Computed values

| Formula | Space group | Case | Method | Remark | Work function [eV] |
|---|---|---|---|---|---|
| AuBiAsCl | R3m, #160 | two-dimensional crystal, 3-layer slab | vdW-DF-C09 | doubtful | 5.1 |